DFT results

1. amorphous Ga-Zn oxide (Ga:Zn = 2:1), O atom (bonded to 4 Ga; 3.46 Å from the defect) at an O vacancy holding one H (charge -1; as H on metal; the missing O was bonded to 3 Ga; nearest metals Ga at 1.9 Å, Ga at 1.9 Å, Ga at 2.3 Å, Zn at 3.2 Å and Ga at 3.3 Å): r2SCAN (remark: such values missed their lab check; a learned potential made the glass; metals trap two of the electrons, and in HSE06 such forms are almost never as stable as charge +1) C_Q (e²qQ/h) of ¹⁷O 2.87 MHz, EFG asymmetry parameter η 0.42
2. low-density amorphous structure of InGaZnO<sub>4</sub> at 4.75 grams per cubic centimetre, O atom (bonded to 1 In, 1 Ga and 1 Zn; 2.98 Å from the defect) at an O vacancy (charge 0; the missing O was bonded to 2 In and 1 Ga; nearest metals In at 1.5 Å, Ga at 1.9 Å, Zn at 3.0 Å, In at 3.1 Å and Ga at 3.4 Å): LAK on r2SCAN geometries (remark: such values missed their lab check; a learned potential made the glass; includes a lasting rearrangement of the glass) C_Q (e²qQ/h) of ¹⁷O 4.66 MHz
3. Ga<sub>2</sub>O<sub>3</sub> in the amorphous phase, O atom (bonded to 3 Ga; 3.18 Å from the defect) at an O vacancy (charge 0; the missing O was bonded to 3 Ga; nearest metals Ga at 1.5 Å, Ga at 1.6 Å, Ga at 2.2 Å, Ga at 3.4 Å and Ga at 3.5 Å): LAK on r2SCAN geometries (remark: such values missed their lab check; a learned potential made the glass) C_Q (e²qQ/h) of ¹⁷O 4.92 MHz
4. amorphous In-Ga-Zn oxide (In:Ga:Zn = 3:1:2), O atom (bonded to 2 In and 1 Ga; 1.82 Å from the defect) at interstitial H (charge -1; as a hydroxyl; nearest metals In at 2.4 Å, In at 2.5 Å, Ga at 2.6 Å, Zn at 2.7 Å and Zn at 2.8 Å): LAK on r2SCAN geometries (remark: such values missed their lab check; a learned potential made the glass; metals trap two of the electrons, and in HSE06 such forms are almost never as stable as charge +1) C_Q (e²qQ/h) of ¹⁷O 4.68 MHz
5. amorphous In-Ga-Zn oxide (In:Ga:Zn = 4:2:3), O atom (bonded to 2 In and 1 Ga; 3.00 Å from the defect) at an O vacancy (charge 0; the missing O was bonded to 1 In and 2 Ga; nearest metals Ga at 1.5 Å, In at 1.7 Å, Ga at 2.9 Å, In at 3.0 Å and Zn at 3.2 Å): r2SCAN (remark: such values missed their lab check; a learned potential made the glass) C_Q (e²qQ/h) of ¹⁷O 5.25 MHz, EFG asymmetry parameter η 0.20
6. a-InZnO (In:Zn = 1:1), O atom (bonded to 2 In and 2 Zn at 1.97 to 2.40 Å), defect-free, melt-quenched sample 2: r2SCAN with semicore states (remark: such values missed their lab check; a learned potential made the glass) C_Q (e²qQ/h) of ¹⁷O 3.69 MHz
7. amorphous In-Ga-Zn-O (In:Ga:Zn = 5:1:3), O atom (bonded to 3 In and 1 Zn; 3.27 Å from the defect) at interstitial H (charge -1; as H on metal; nearest metals Zn at 1.7 Å, In at 2.0 Å, In at 3.0 Å, Zn at 3.1 Å and In at 3.5 Å): LAK on r2SCAN geometries (remark: such values missed their lab check; a learned potential made the glass; usually not the lowest form at this charge) C_Q (e²qQ/h) of ¹⁷O 3.09 MHz
8. a-InGaO (In:Ga = 3:1), O atom (bonded to 2 In and 1 Ga; 3.28 Å from the defect) at an O vacancy (charge 0; the missing O was bonded to 4 In; nearest metals In at 1.8 Å, In at 2.2 Å, In at 2.3 Å, In at 2.4 Å and Ga at 3.6 Å): LAK on r2SCAN geometries (remark: such values missed their lab check; a learned potential made the glass) C_Q (e²qQ/h) of ¹⁷O 4.28 MHz
9. amorphous In-Ga-Zn-O (In:Ga:Zn = 3:1:1), O atom (bonded to 1 In, 1 Ga and 2 Zn; 3.83 Å from the defect) at interstitial H (charge -1; as H on metal; nearest metals In at 1.8 Å, Zn at 1.9 Å, Ga at 2.7 Å, In at 2.9 Å and In at 3.3 Å): r2SCAN (remark: such values missed their lab check; a learned potential made the glass; usually not the lowest form at this charge; the sign means little, as η is near 1) C_Q (e²qQ/h) of ¹⁷O -1.72 MHz, EFG asymmetry parameter η 0.99
10. amorphous In-Ga-Zn-O (In:Ga:Zn = 5:1:6), O atom (bonded to 4 Zn at 1.95 to 2.03 Å), defect-free, melt-quenched sample 1: LAK on r2SCAN geometries (remark: such values missed their lab check; a learned potential made the glass) C_Q (e²qQ/h) of ¹⁷O -3.70 MHz
11. amorphous In-Ga-Zn oxide (In:Ga:Zn = 2:1:1), O atom (bonded to 3 In and 1 Zn; 3.25 Å from the defect) at an O vacancy holding one H (charge -1; as H on metal; the missing O was bonded to 4 In; nearest metals In at 1.9 Å, In at 2.4 Å, In at 2.7 Å, In at 2.9 Å and In at 3.5 Å): LAK on r2SCAN geometries (remark: such values missed their lab check; a learned potential made the glass; it may ionize in a larger cell; metals trap two of the electrons, and in HSE06 such forms are almost never as stable as charge +1) C_Q (e²qQ/h) of ¹⁷O 0.93 MHz